Calculated properties

When WAl<sub>12</sub> (No. 204) is calculated with DFT-LDA, the density of states N(E) averaged over approximately E<sub>F</sub> ± 0.4 eV is 0.336 states/eV per atom.
When the point defect Zr<sub>Hf</sub> (14-fold site) in Hf<sub>4</sub>O (No. 221) (1 out of 32) is calculated with r2SCAN meta-GGA, the density of states N(E) averaged over approximately E<sub>F</sub> ± 0.4 eV is 0.669 states/eV per atom.
When the point defect Ge<sub>In</sub> in Ba<sub>5</sub>Pt<sub>2</sub>In (No. 69) (1 out of 4) is calculated with r2SCAN meta-GGA, the density of states N(E) averaged over approximately E<sub>F</sub> ± 0.4 eV is 0.680 states/eV per atom.
When a neutral Si vacancy (site 5 of 6) in TiPt3Si6 (P3m1) (30-atom cell) is calculated with DFT (PBEsol), the density of states N(E) averaged over approximately E<sub>F</sub> ± 0.4 eV is 0.386 states/eV per atom.
When NbMo3Se6Te2 (P3m1) is calculated with MS-B86bl, the density of states N(E) averaged over approximately E<sub>F</sub> ± 0.4 eV is 0.263 states/eV per atom.
We ran r2SCAN+SOC on a neutral Ar interstitial in Ba4ZnAl (P4/mmm) (24-atom cell) and found that its density of states N(E) averaged over approximately E<sub>F</sub> ± 0.4 eV is 0.836 states/eV per atom.
When BaAu<sub>2</sub>AlSn (No. 129) is calculated with r2SCAN meta-GGA, the density of states N(E) averaged over approximately E<sub>F</sub> ± 0.4 eV is 0.444 states/eV per atom.
We ran r2SCAN meta-GGA on the neutral point defect Sn<sub>Sb</sub> in AuSnSb (No. 156) (cell size N<sub>atoms</sub> = 27) (remark: doubtful) and found that its density of states N(E) averaged over approximately E<sub>F</sub> ± 0.4 eV is 0.500 states/eV per atom.
When MnRhSi (No. 62) is calculated with DFT (PBEsol), the density of states N(E) averaged over approximately E<sub>F</sub> ± 0.4 eV is 0.587 states/eV per atom, the spin polarisation of the electronic states near the Fermi level is -27.28 % and the largest on-site spin moment is 3.217 μ_B.
When the point defect W<sub>Mo</sub> in Nb<sub>4</sub>MoSi<sub>3</sub> (No. 15) (1 out of 4) is calculated with HISS, the density of states N(E) averaged over approximately E<sub>F</sub> ± 0.4 eV is 0.436 states/eV per atom.
When Au<sub>8</sub>AgZn<sub>6</sub> (No. 148) is calculated with DFT (PBEsol), the density of states N(E) averaged over approximately E<sub>F</sub> ± 0.4 eV is 0.284 states/eV per atom, the Hill shear modulus is 27.42 GPa, the Hill-averaged Young's modulus is 76.11 GPa, the C<sub>11</sub> is 143.9 GPa, the C<sub>12</sub> is 84.56 GPa and the C<sub>13</sub> is 94.06 GPa.
When a neutral Hf-on-Zr antisite (site 4 of 5) in HfZr5NbN7 (R3m) (42-atom cell) is calculated with TM, the density of states N(E) averaged over approximately E<sub>F</sub> ± 0.4 eV is 0.339 states/eV per atom.